## wurtzite-type GaN with scandium on 33.3% of the cation sites, filling adjoining basal planes sequentially, Ga₃₂Sc₁₆N₄₈ cell at zero stress, uniform ferroelectric switching through the h-BN-like structure
HSE06 on r2SCAN+rVV10 geometries results
remark: not checked against measurements
energy barrier to polarisation reversal, ΔE_b: 236.4 meV per formula unit

## wurtzite ZnO with 16.7% Be on the cation sublattice, fully relaxed, one Zn₄₀Be₈O₄₈ SQS, lowest unconstrained polarization switching pathway found for 48 f.u.
PBEsol results
remark: not checked against measurements
energy barrier to polarisation reversal, ΔE_b: 51.2 meV per formula unit

## Y–Sc co-doped polar o-phase Hf₀.₅Zr₀.₅O₂ (Pca2_1) with Y on 3.12% and Sc on 3.12% of cation sites, compensated by vacancies on 1.56% of O sites, fully relaxed, one Hf₁₅Zr₁₅YScO₆₃ SQS, uniform switching through the tetragonal P4_2/nmc structure
HSE06 on r2SCAN+rVV10 geometries results
remark: not checked against measurements
energy barrier to polarisation reversal, ΔE_b: 45.8 meV per formula unit

## wurtzite-structure AlN containing 12.5 at.% boron and 12.5 at.% yttrium relative to total cations, fully relaxed, one Al₃₆B₆Y₆N₄₈ SQS, lowest unconstrained polarization switching pathway found for 48 f.u.
PBEsol results
remark: not checked against measurements
energy barrier to polarisation reversal, ΔE_b: 52.4 meV per formula unit

## wurtzite ZnO with Mg on 50% of the cation sites, (0001) film at -3% biaxial strain, one quasi-random Zn24Mg24O48 cell, lowest unconstrained path found for polarization reversal in 48 formula units
r2SCAN results
remark: not checked against measurements
energy barrier to polarisation reversal, ΔE_b: 63.0 meV per formula unit

## wurtzite Al₀.₈₃Sc₀.₁₇N with 2.08% Lu on the cation sublattice, zero pressure, single Al₃₉Sc₈LuN₄₈ SQS realization, uniform (no nucleation or domain walls) switching through the layered hexagonal structure
r2SCAN results
remark: not checked against measurements
energy barrier to polarisation reversal, ΔE_b: 157.6 meV per formula unit
total energy change on polarization reversal with the dopant configuration frozen: 1.2 meV per formula unit
½ΔP on switching, c-axis component: 122.8 μC/cm²

## wurtzite-structure GaN containing 16.7 at.% magnesium and 16.7 at.% silicon relative to total cations, zero pressure, single Ga₃₂Mg₈Si₈N₄₈ SQS realization, uniform (no nucleation or domain walls) switching through the layered hexagonal structure
LDA results
remark: not checked against measurements
energy barrier to polarisation reversal, ΔE_b: 404.8 meV per formula unit
total energy change on polarization reversal with the dopant configuration frozen: 2.7 meV per formula unit
½ΔP on switching, c-axis component: 136.7 μC/cm²

## Pca2₁ Hf₀.₅Zr₀.₅O₂ with 6.25% Y on cation sites, compensated by vacancies on 1.56% of O sites, fully relaxed, one Hf₁₅Zr₁₅Y₂O₆₃ SQS, uniform switching through the tetragonal P4_2/nmc structure
r2SCAN results
remark: not checked against measurements
energy barrier to polarisation reversal, ΔE_b: 47.6 meV per formula unit
total energy change on polarization reversal with the dopant configuration frozen: 16.3 meV per formula unit
½ΔP on switching, c-axis component: 47.1 μC/cm²

## orthorhombic Pca2₁ ZrO₂, (001)-oriented film at -1% biaxial strain, lowest unconstrained polarization-switching path found for 32 formula units
HSE06 on r2SCAN+rVV10 geometries results
remark: not checked against measurements
energy barrier to polarisation reversal, ΔE_b: 34.8 meV per formula unit

## polar orthorhombic (Pca21) ZrO₂ with La on 6.25% of the cation sites and Ta on 6.25% of the cation sites, σ = 0, one Zr₂₈La₂Ta₂O₆₄ SQS supercell, coherent polarization reversal with polar/spacer layer exchange
r2SCAN+rVV10 results
remark: not checked against measurements
energy barrier to polarisation reversal, ΔE_b: 28.9 meV per formula unit
total energy change on polarization reversal with the dopant configuration frozen: -3.6 meV per formula unit
½ΔP on switching, c-axis component: 51.9 μC/cm²

## wurtzite Al₀.₆₇Sc₀.₃₃N with 4.17% La on the cation sublattice, zero pressure, single Al₃₀Sc₁₆La₂N₄₈ SQS realization, uniform (no nucleation or domain walls) switching through the layered hexagonal structure
HSE06 on r2SCAN+rVV10 geometries results
remark: not checked against measurements
energy barrier to polarisation reversal, ΔE_b: 126.9 meV per formula unit

## wurtzite-type AlN with scandium on 33.3% of the cation sites, filling adjoining basal planes sequentially, Al₃₂Sc₁₆N₄₈ cell at zero stress, most favorable ferroelectric switching path found without constraints in 48 formula units
r2SCAN+rVV10 results
remark: not checked against measurements
energy barrier to polarisation reversal, ΔE_b: 61.9 meV per formula unit

## Pca2₁ Hf₀.₅Zr₀.₅O₂ with 6.25% Y on cation sites, compensated by vacancies on 1.56% of O sites, (001) epitaxial film, biaxial strain of +1%, alloy modelled by one Hf₁₅Zr₁₅Y₂O₆₃ SQS, spatially uniform switching by oxygen transit through the metal planes, via Pbcm
HSE06 on r2SCAN+rVV10 geometries results
remark: not checked against measurements
energy barrier to polarisation reversal, ΔE_b: 183.7 meV per formula unit

## polar orthorhombic (Pca21) Hf₀.₅Zr₀.₅O₂ with Ti on 6.25% of the cation sites, (001) epitaxial film, biaxial strain of +1%, alloy modelled by one Hf₁₅Zr₁₅Ti₂O₆₄ SQS, spatially uniform switching by oxygen transit through the metal planes, via Pbcm
PBEsol results
remark: not checked against measurements
energy barrier to polarisation reversal, ΔE_b: 145.8 meV per formula unit
total energy change on polarization reversal with the dopant configuration frozen: 0.4 meV per formula unit
½ΔP on switching, c-axis component: 70.5 μC/cm²

## wurtzite Al₀.₆₇Sc₀.₃₃N with 16.7% Ga on the cation sublattice, (0001)-oriented film at -1% epitaxial strain, biaxial, one Al₂₄Sc₁₆Ga₈N₄₈ special quasirandom structure, uniform switching through the hexagonal layered (h-BN-type) phase
PBEsol results
remark: not checked against measurements
energy barrier to polarisation reversal, ΔE_b: 296.9 meV per formula unit
total energy change on polarization reversal with the dopant configuration frozen: 1.6 meV per formula unit

## polar orthorhombic (Pca21) ZrO₂ with Sn on 25% of the cation sites, zero external stress, single Zr₂₄Sn₈O₆₄ SQS cell, concerted ferroelectric switching by O migration across the cation layers via Pbcm
PBEsol results
remark: not checked against measurements
energy barrier to polarisation reversal, ΔE_b: 140.8 meV per formula unit
total energy change on polarization reversal with the dopant configuration frozen: 1.7 meV per formula unit
½ΔP on switching, c-axis component: 77.6 μC/cm²

## wurtzite Al₀.₈₃Sc₀.₁₇N with 8.33% Gd on the cation sublattice, fully relaxed, one Al₃₆Sc₈Gd₄N₄₈ SQS, lowest unconstrained polarization switching pathway found for 48 f.u.
r2SCAN results
remark: not checked against measurements
energy barrier to polarisation reversal, ΔE_b: 60.7 meV per formula unit

## wurtzite ZnO with 4.17% Mg on the cation sublattice, fully relaxed, one Zn₄₆Mg₂O₄₈ SQS, lowest unconstrained polarization switching pathway found for 48 f.u.
LDA results
remark: not checked against measurements
energy barrier to polarisation reversal, ΔE_b: 64.4 meV per formula unit

## polar orthorhombic (Pca21) ZrO₂ with Ce on 6.25% of the cation sites, (001) film, biaxial strain ε = 0%, one Zr₃₀Ce₂O₆₄ quasirandom cell, lowest-lying unconstrained +P to −P path found, 32 f.u.
r2SCAN+rVV10 results
remark: not checked against measurements
energy barrier to polarisation reversal, ΔE_b: 32.3 meV per formula unit

## polar orthorhombic (Pca21) ZrO₂ with La on 12.5% of the cation sites and Nb on 12.5% of the cation sites, fully relaxed, one Zr₂₄La₄Nb₄O₆₄ SQS, uniform switching through the tetragonal P4_2/nmc structure
PBEsol results
remark: not checked against measurements; the polar phase is strongly distorted
energy barrier to polarisation reversal, ΔE_b: 13.2 meV per formula unit
total energy change on polarization reversal with the dopant configuration frozen: -3.0 meV per formula unit
½ΔP on switching, c-axis component: 39.5 μC/cm²

## polar orthorhombic (Pca21) HfO₂ with Ti on 6.25% of the cation sites, (111) film, +2% biaxial strain, Hf₃₀Ti₂O₆₄ SQS cell, homogeneous polarization switching with polar and spacer layers interchanged
r2SCAN+rVV10 results
remark: not checked against measurements
energy barrier to polarisation reversal, ΔE_b: 44.3 meV per formula unit
total energy change on polarization reversal with the dopant configuration frozen: 0.0 meV per formula unit
½ΔP on switching, c-axis component: 45.7 μC/cm²
out-of-plane P_s: 26.1 μC/cm²

## polar orthorhombic (Pca21) HfO₂ with Ce on 3.12% of the cation sites, zero external stress, single Hf₃₁CeO₆₄ SQS cell, concerted ferroelectric switching by O migration across the cation layers via Pbcm
LDA results
remark: not checked against measurements
energy barrier to polarisation reversal, ΔE_b: 164.9 meV per formula unit
total energy change on polarization reversal with the dopant configuration frozen: -0.1 meV per formula unit
½ΔP on switching, c-axis component: 68.1 μC/cm²

## polar orthorhombic (Pca21) HfO₂ with Ce on 6.25% of the cation sites, (111) thin film, in-plane biaxial strain -3%, one Hf₃₀Ce₂O₆₄ quasirandom supercell, homogeneous ferroelectric switching with the path passing through the tetragonal polymorph
HSE06 on r2SCAN+rVV10 geometries results
remark: not checked against measurements
energy barrier to polarisation reversal, ΔE_b: 30.0 meV per formula unit

## Pca2₁ Hf₀.₅Zr₀.₅O₂ with 12.5% Yb on cation sites, compensated by vacancies on 3.12% of O sites, zero external stress, single Hf₁₄Zr₁₄Yb₄O₆₂ SQS cell, concerted ferroelectric switching by O migration across the cation layers via Pbcm
r2SCAN+rVV10 results
remark: not checked against measurements
energy barrier to polarisation reversal, ΔE_b: 169.9 meV per formula unit
total energy change on polarization reversal with the dopant configuration frozen: 18.4 meV per formula unit
½ΔP on switching, c-axis component: 70.6 μC/cm²